Simulation summary

* Ti8GeSi7 in P-1: r²SCAN shortest Si–Si bond length 2.39 Å, nearest-neighbour Ge–Si distance 2.46 Å, nearest-neighbour Ti–Si distance 2.54 Å
* Mn2WSi in P4/mmm: r²SCAN nearest-neighbour Mn–Si distance 2.49 Å, nearest-neighbour Mn–W distance 2.49 Å
* Sr6P2NSe in P21/c: r2SCAN+rVV10 nearest-neighbour Sr–N distance 2.59 Å, nearest-neighbour Sr–Se distance 3.00 Å, nearest-neighbour Sr–P distance 3.06 Å
* C9H7FO in P-1: r2SCAN+rVV10 nearest-neighbour C–H distance 1.08 Å, nearest-neighbour C–O distance 1.22 Å, nearest-neighbour C–F distance 1.35 Å, shortest C–C bond length 1.38 Å
* Eu3PbN in Pm-3m: r2SCAN+rVV10 nearest-neighbour Eu–N distance 2.51 Å, nearest-neighbour Eu–Pb distance 3.55 Å
* MnCrSbF6 in C2/c: r2SCAN+U nearest-neighbour Cr–F distance 1.94 Å, nearest-neighbour Mn–F distance 2.08 Å, nearest-neighbour Sb–F distance 2.21 Å
* LaCdB5O10 in P21/c: r²SCAN nearest-neighbour B–O distance 1.35 Å, nearest-neighbour Cd–O distance 2.20 Å, nearest-neighbour La–O distance 2.44 Å
* NbNi2Si2 in I4/mmm: r²SCAN nearest-neighbour Ni–Si distance 2.23 Å, nearest-neighbour Nb–Si distance 2.78 Å
* K2PdSb2 in Cmcm: r2SCAN+rVV10 nearest-neighbour Pd–Sb distance 2.66 Å, nearest-neighbour K–Pd distance 3.25 Å, nearest-neighbour K–Sb distance 3.49 Å
* ScZrTa2C4 in I4/mmm: r²SCAN nearest-neighbour Sc–C distance 2.26 Å, nearest-neighbour Ta–C distance 2.26 Å, nearest-neighbour Zr–C distance 2.27 Å
* TlGeBr3 in Pnma: r2SCAN+rVV10 nearest-neighbour Ge–Br distance 2.56 Å, nearest-neighbour Tl–Br distance 3.38 Å
* Sr2Cu4GeSi3 in P-4m2: r²SCAN nearest-neighbour Cu–Si distance 2.42 Å, nearest-neighbour Cu–Ge distance 2.48 Å, nearest-neighbour Sr–Cu distance 3.19 Å